1. vulcanite cupric telluride (No. 59), +3% equibiaxial strain in (001): r2SCAN+D3(BJ) N(E) within ~0.2 eV of EF 0.397 states/eV per atom, mean magnitude of the group velocity on the Fermi surface 6.486 10⁵ m/s, mean biaxial stress (tension positive) 2.147 GPa
2. tetragonal Fe1 Pd1 Pt2 (No. 123): PET-OMat-S (machine-learned potential) (remark: not the ground state) lowest q = 0 optical phonon frequency ν_opt (minus sign if imaginary) 71.14 1/cm
3. hexagonal Mg1 Y5 (No. 187): HSE06 hybrid DFT (remark: without LO-TO splitting) maximum zone-center phonon frequency (no LO-TO splitting) 206 1/cm
4. monoclinic Cd1 Pb1 Se4 Sn2 (No. 10), -0.8% equibiaxial strain in (001): DFT-LDA E_strained − E_unstrained 0.825 meV/atom, mean biaxial stress (tension positive) -0.663 GPa
5. monoclinic F1 Rb1 Sn1 Te2 (No. 11): PET-MAD-S 1.6 (machine-learned potential) G_Hill 11.35 GPa, Young's modulus (Voigt–Reuss–Hill average) 28.32 GPa, Poisson's ratio (Hill) 0.247, aggregate compressional wave velocity VP 2.568 km/s, transverse sound velocity vt of the polycrystalline aggregate 1.488 km/s, ΘD (elastic) 156.5 K
6. rhombohedral Al3 As1 In1 Sb3 (No. 160): DFT-LDA (remark: without LO-TO splitting) maximum zone-center phonon frequency (no LO-TO splitting) 360 1/cm
7. trigonal Al3 As2 In1 N2 (No. 156), under 20 GPa pressure: HISS N(E) within ~0.2 eV of EF 0.021 states/eV per atom
8. orthorhombic Al1 In3 Zn2 Zr2 (No. 69): r2SCAN+SOC (remark: doubtful: it includes the strain energy of another functional's geometry) alloy formation enthalpy from the P4/mmm parent compounds ZrZnAl2 and ZrZnIn2 23.27 meV/atom